I⁻ formation from gaseous BFI by electron-induced ion-pair dissociation, leaving BF⁺ by ωB97M-V//ωB97X-D3(BJ) (remark: not checked against measurements) => thermodynamic threshold energy at 0 K 9.24 eV
diamond-cubic Ge in Fd-3m, vacancy of Ge next to interstitial H, at the measured lattice, charge -3, atom: Ge with 4 Ge at 2.49 to 3.18 Å, 2.0 Å from the defect by HSE06 ΔSCF on r²SCAN geometries (remark: such values missed their lab check; one k-point can split like atoms by about 0.3 eV) => Ge 2p BE shift vs. pristine crystal -1.26 eV
gas-phase dissociative electron attachment e⁻ + Ge(NMe2) → Ge + NMe2⁻ by CCSD(T)//ωB97X-D3(BJ) (remark: not checked against measurements; an atom's spin-orbit lowering may be too small) => thermodynamic threshold energy at 0 K 2.72 eV
polar orthorhombic (Pca21) HfO2 with Y on 12.5% of the cation sites and compensating vacancies on 3.12% of the O sites, stress-free, one quasi-random Hf28Y4O62 cell, uniform polarization reversal with oxygen crossing the cation planes, through Pbcm by r²SCAN+rVV10 => mean displacement of the anion sublattice relative to the cation sublattice 0.760 Å, effective charge of an anion over its travel -2.02 e
gas-phase reaction SiH3(NEt2) → SiH3(NHEt) + C2H4 by ωB97M-V//PBE0-D3(BJ) (remark: not checked against measurements) => heat of reaction at 298 K (ΔH, negative if exothermic) 72.0 kJ/mol, Gibbs free energy change of the reaction at 298 K and 1 bar 23 kJ/mol, Gibbs free energy change of the reaction at 500 K and 1 bar -11 kJ/mol, Gibbs free energy change of the reaction at 700 K and 1 bar -45 kJ/mol
gas-phase reaction W(CO)5(PEt3) → W(CO)4(PEt3) + CO by ωB97M-V//PBE0-D3(BJ) (remark: this method missed its lab check) => enthalpy of bond dissociation at 298 K 181.4 kJ/mol, Gibbs free energy change of the reaction at 298 K and 1 bar 134 kJ/mol, Gibbs free energy change of the reaction at 500 K and 1 bar 100 kJ/mol, Gibbs free energy change of the reaction at 700 K and 1 bar 68 kJ/mol
a-GaZnO (Ga:Zn = 1:5), Zn atom (bonded to 4 O; 2.51 Å from the defect) (the lower in coupling of 2 such) at interstitial H (charge -1; as a hydroxyl; nearest metals Zn at 2.5 Å, Zn at 2.5 Å, Zn at 2.6 Å, Zn at 2.6 Å and Zn at 3.1 Å) by r²SCAN (remark: such values missed their lab check; a learned potential made the glass; metals trap two of the electrons, and in HSE06 such forms are almost never as stable as charge +1; includes a lasting rearrangement of the glass) => ⁶⁷Zn quadrupole coupling constant (C_Q) -18.7 MHz, electric-field-gradient (EFG) asymmetry η 0.70
a-InZnO (In:Zn = 2:1), O atom (bonded to 4 In; 2.97 Å from the defect) at interstitial H (charge -1; as H on metal; nearest metals In at 1.8 Å, In at 2.1 Å, In at 2.7 Å, Zn at 3.1 Å and Zn at 3.4 Å) by r²SCAN (remark: such values missed their lab check; a learned potential made the glass; usually not the lowest form at this charge) => C_Q(¹⁷O) -1.84 MHz, electric-field-gradient (EFG) asymmetry η 0.79